DFT results

Task: estimate the r²SCAN+rVV10 result for Cs2AgLuI6 (Fm-3m).
Answer: heat of formation -1.40 eV/atom

Q: What does DFT-PBEsol give for Y2AlSi3 (Imm2)?
A: The heat of formation is -0.64 eV/atom.

Q: What does DFT (r2SCAN) give for Li2MgBr4 (Pc)?
A: The crystal density is 2.97 g/cm3 and the energy relative to competing phases is 37 meV per atom.

Task: estimate the DFT (r2SCAN) result for Au2MnIn (Fm-3m).
Answer: computed band-gap energy 0.00 eV

Q: What does r²SCAN+rVV10 give for Cs2NaPS4 (C2)?
A: The atomic volume is 31.8 Å³/atom.

Task: estimate the DFT (r2SCAN) result for Hf3CBi (Cmcm).
Answer: magnetic moment per atom 0.00 μB per atom

Task: estimate the hybrid DFT (HSE06) result for Cs2PbI2Br2 (I4/mmm).
Answer: computed band-gap energy 2.66 eV

Q: What does DFT (r2SCAN) give for NaAu3Te2 (R-3m)?
A: The total (electronic + ionic) dielectric constant is 12.2.